{"compound": "amorphous InGaZnO4 (a-InGaZnO4)", "system": "Zn atom (neighbours O at 1.94, 1.96 and 2.07 Å; H at 1.62 Å; nearest metal Ga at 2.85 Å; 1.62 Å from the defect) at interstitial H (charge -1; as H on metal; nearest metals Zn at 1.6 Å, Ga at 1.8 Å, Ga at 2.7 Å, In at 3.1 Å and Ga at 3.3 Å)", "method": "LAK ΔSCF on r2SCAN geometries", "remark": "not checked against measurements; a learned potential made the glass; usually not the lowest form at this charge; without the cell's charged background, about 0.2 eV higher per unit of positive charge", "Zn 2p BE shift vs. mean Zn BE of the defect-free film [eV]": 0.18}
{"compound": "amorphous InZnO_x (In/Zn = 1/3)", "system": "Zn atom (neighbours O at 2.00, 2.01 and 2.02 Å; H at 1.67 Å; nearest metal Zn at 2.80 Å; 1.67 Å from the defect) at interstitial H (charge -1; as H on metal; nearest metals Zn at 1.7 Å, Zn at 1.7 Å, Zn at 2.5 Å, Zn at 2.7 Å and Zn at 2.8 Å)", "method": "r2SCAN ΔSCF", "remark": "not checked against measurements; a learned potential made the glass; usually not the lowest form at this charge; without the cell's charged background, about 0.2 eV higher per unit of positive charge", "Zn 2p BE shift vs. mean Zn BE of the defect-free film [eV]": 0.01}
{"compound": "amorphous oxide with a metal composition of In:Ga:Zn = 1:1:4", "system": "Zn atom (neighbours O at 1.92, 1.96 and 1.98 Å; H at 1.68 Å; nearest metal Zn at 2.89 Å; 1.68 Å from the defect) at an O vacancy holding one H (charge -1; as H on metal; the missing O was bonded to 1 In and 2 Zn; nearest metals Zn at 1.9 Å, Zn at 1.9 Å, In at 2.5 Å, Zn at 3.0 Å and Ga at 3.1 Å)", "method": "LAK ΔSCF on r2SCAN geometries", "remark": "not checked against measurements; a learned potential made the glass; metals trap two of the electrons, and in HSE06 such forms are almost never as stable as charge +1; includes a lasting rearrangement of the glass; without the cell's charged background, about 0.2 eV higher per unit of positive charge", "Zn 2p BE shift vs. mean Zn BE of the defect-free film [eV]": 0.08}